DFT results

r2SCAN meta-GGA gives CaAu₄Ge₂ (space group #65) a formation energy of -0.34 eV/atom. r2SCAN+rVV10 gives LiNbO3-type ZnSnO3 (space group R3c) a formation energy of -1.82 eV/atom. r2SCAN meta-GGA gives TiV₃B₈ (space group #191) a formation energy of -0.86 eV/atom. HSEsol gives Ag₂CuPTe₄ (space group #82) a formation energy of -0.05 eV/atom. r2SCAN meta-GGA gives GaAlAsP (space group #160) a formation energy of -0.58 eV/atom. r2SCAN meta-GGA gives LiLaF₄ (space group #88) a formation energy of -4.02 eV/atom. r2SCAN meta-GGA gives Y₃Hf₂N₄ (space group #12) a formation energy of -1.74 eV/atom. r2SCAN meta-GGA predicts that MgNi₅Be₄ (space group #123) has a formation energy of -0.38 eV/atom. r2SCAN+rVV10 gives PrLuO₃ (space group #62) a formation energy of -3.78 eV/atom. r2SCAN+rVV10 gives SrBi₃O₆ (space group #148) a formation energy of -1.59 eV/atom. r2SCAN meta-GGA predicts that B2 VFe has a formation energy of -0.06 eV/atom. r2SCAN meta-GGA gives Ba₆PdPt (space group #163) a formation energy of -0.45 eV/atom.